First-principles data

Within r2SCAN+rVV10, Fe_6/CH3–Si(111) (one CH3 on each top-layer Si atom) (most favorable lying-down configuration) (remark: may include a change of the surface itself; an atom lies within the surface; the lowest form lies wholly beneath the top layer; the flat form may be barely stable, or a saddle; its magnetic state differs between methods; the flat form isn't level) is found to have a shortest Fe-Fe distance in the cluster of 2.39 Å, a min. distance to a surface silicon atom of 2.25 Å, a sum of the Hirshfeld spin moments of the cluster atoms of 10.9 μB and an adhesion energy relative to the free cluster frozen in its supported geometry (positive = bound) of 13.64 eV.
an adsorbed Fe3 cluster on the basal plane of monolayer 1T-SnS2 (best structure found, including reacted configurations) was studied in r2SCAN+rVV10 (remark: an atom lies within the surface; it reacts with the surface, and a lower structure may well be missing), where its shortest Fe-Fe distance in the cluster equals 2.45 Å, its min. distance to a surface sulfur atom equals 2.22 Å, its cluster net charge from Bader analysis equals 1.99 e, its sum of the Hirshfeld spin moments of the cluster atoms equals 0.0 μB and its adhesion energy relative to the free cluster frozen in its supported geometry (positive = bound) equals 9.81 eV.
Within r2SCAN+rVV10, a 2-atom Fe cluster on hydroxylated monoclinic HfO2(-111), with 2.3 terminal OH and 2.3 bridging OH per nm² (most favorable lying-down configuration) is found to have a shortest Fe-Fe distance in the cluster of 2.20 Å, a min. distance to a surface oxygen atom of 2.00 Å, a cluster net charge from Bader analysis of 0.44 e, a sum of the Hirshfeld spin moments of the cluster atoms of 6.2 μB and an adhesion energy relative to the free cluster frozen in its supported geometry (positive = bound) of 3.26 eV.
Within r2SCAN+rVV10, a 3-atom Fe cluster on bare NiSi(010), in the setting Pnma, whose b is the shortest axis (lowest form found, including any reaction with the surface) (remark: may include a change of the surface itself; it reacts with the surface, and a lower structure may well be missing; the thin slab distorts; the surface is metastable, as it has a lower form) is found to have a shortest Fe-Fe distance in the cluster of 2.44 Å, a min. distance to a surface silicon atom of 2.28 Å, a cluster net charge from Bader analysis of 0.64 e, a sum of the Hirshfeld spin moments of the cluster atoms of 7.7 μB and an adhesion energy relative to the free cluster frozen in its supported geometry (positive = bound) of 12.20 eV.